| Compound | Space group | Case | Functional | Remark | Result |
|---|---|---|---|---|---|
| Rb₇LiO₄ | P4̄3m | - | DFT-LDA | - | effective mass of electrons 0.34 m0 |
| TiSiC₂ | P4̄m2 | - | r²SCAN | without LO-TO splitting | highest optical phonon frequency at Γ 825 cm-1 |
| Sc₄Ir₂Pt | R3̄m | - | r2SCAN+SOC | - | calculated band-gap energy 0.0 eV |
| rutile MoO₂ | P4₂/mnm | +3.6% [110]/[001] shear strain | r²SCAN | - | lowest optical-branch frequency at the BZ center (negative for an imaginary mode) 159.6 cm-1 |